Simulation summary

Crystal & Symmetry & System & Method & Remark & Result \\
\hline
orthorhombic YAuSi & Pnma, #62 & neutral silicon-on-gold antisite defect, 24 atoms per supercell, pure elements as reference & DFT-PBEsol & - & formation enthalpy 0.74 eV \\
orthorhombic Pt5AgZn6 & Cmmm, #65 & - & DFT-PBEsol & - & volume per atom 14.1 Å³ per atom \\
ScVO4 & C2/c & Ru substituting for V, 1 in 4 & vdW-DF & - & M_tot per cell 1 μB; maximum spin magnetic moment on a single atom 0.548 μB \\
orthorhombic Rb2ZnGe & Cmcm, #63 & neutral zinc vacancy, 32-atom supercell & DFT-HSE06 & - & calculated energy separation between the highest filled and lowest empty states 0.000 eV \\
NbVMo3 & Cmcm & - & optB88-vdW & doubtful: it includes the strain energy of another functional's geometry & formation enthalpy -0.10 eV/atom \\
monoclinic ordered ZrS1.25Se0.25Te0.5 & Pm, #6 & nitrogen atom occupying a sulfur lattice site (site 5 of 5), 1 in every 15 substituted & DFT-r2SCAN & doubtful: it includes the strain energy of another functional's geometry & ΔE_sub 0.96 eV \\
tetragonal PtPdNi2Si2 & P4mm, #99 & neutral palladium-on-silicon antisite defect (next to 4 Ni, 4 Pd and 1 Pt), 24 atoms per supercell, pure elements as reference & DFT-PBEsol & - & formation enthalpy 3.08 eV \\
monoclinic AgCrTiS4 & P2, #3 & neutral chromium-on-titanium antisite defect (site 1 of 2), 28 atoms per supercell, pure elements as reference & r2SCAN+rVV10 & - & formation enthalpy 2.13 eV \\